Calculated properties

Within SevenNet-0 (machine-learned potential), Zr2CTl (P63/mmc) is found to have a G_Hill of 39.12 GPa, a Hill-averaged Young's modulus of 104.2 GPa, an elastic stiffness coefficient c11 of 163.4 GPa, an elastic stiffness coefficient c12 of 71.29 GPa, an elastic stiffness coefficient c13 of 78.27 GPa and an elastic stiffness coefficient c33 of 145.8 GPa.
Within Tersoff (force field), ST12 germanium is found to have a G_Hill of 22.03 GPa, a Hill-averaged Young's modulus of 54.13 GPa, a total energy per atom referenced to the hexagonal diamond (lonsdaleite) phase of 484.7 meV per atom, a ν (Hill average) of 0.229, a calculated Vickers hardness (empirical relation) of 3.326 GPa and a longitudinal acoustic velocity (polycrystalline average) of 3.363 km/s. When Ge (Fd-3m) is measured, the shear modulus is 54.8 GPa, the Young's modulus is 128 GPa and the longitudinal speed of sound is 5400 m/s (low frequency). When Ge (cubic, Fd-3m) is measured, the Poisson's ratio is 0.278. When Ge (diamond, Fd-3m) is measured, the Knoop hardness is 800 kgf/mm² (298 K).
Within PET-MAD-S 1.6 (machine-learned potential), Cd2 F6 Pb1 (I4/mmm, tetragonal) is found to have a G_Hill of 28.47 GPa, a Hill-averaged Young's modulus of 77.71 GPa, an elastic stiffness coefficient c11 of 125.1 GPa, an elastic stiffness coefficient c12 of 88.82 GPa, an elastic stiffness coefficient c13 of 66.49 GPa and an elastic stiffness coefficient c33 of 169.3 GPa.
Within PET-OMat-S+D3(BJ) (machine-learned potential), Al1 Ga1 P2 (R3m, rhombohedral) (using the GaAlAs2 cell parameters) is found to have a G_Hill of 45.07 GPa, a Hill-averaged Young's modulus of 102.5 GPa, an elastic stiffness coefficient c11 of 113.1 GPa, an elastic stiffness coefficient c12 of 17.47 GPa, an elastic stiffness coefficient c13 of 10.83 GPa and an elastic stiffness coefficient c33 of 119.8 GPa.